DFT results

Mg4IrCu2 (R-3m), (0001) surface, 7.0 Å film
functional: r²SCAN
vacuum work function: 3.3 eV

Mo10Ta(100) surface (C2/m, monoclinic), 11.2 Å thick film
functional: r²SCAN+SOC
vacuum work function: 3.7 eV

Sn2Al3ZnCa3(10-10) surface (P-62m, hexagonal), 12.6 Å thick film
functional: r²SCAN
vacuum work function: 3.1 eV

Ag3AuBa3, (100)-oriented film, around 11 Å in thickness, indices relative to the ordered structure's axes, outermost Ag exchanged for Zn
functional: HISS+SOC
remark: doubtful: this k-mesh is coarse for a metal
vacuum work function: 2.5 eV